[rev-vdW-DF2//r2SCAN+rVV10] α-cristobalite SiO2(101) with 4.9 F per nm², etch step (*O)3SiF + HF(g) + H2O(g) → (*O)2SiF2 + *OH + H2O(g) (HF breaking the Si-O back bond, with H2O as the proton's relay), 1.63 nm² cell (remark: r2SCAN+rVV10 missed its lab check on barriers; a lower path may exist): activation barrier (from the adsorbed state) = 0.92 eV, transition-state energy (relative to the separated reactants) = 0.08 eV, reverse barrier (from the adsorbed products) = 0.47 eV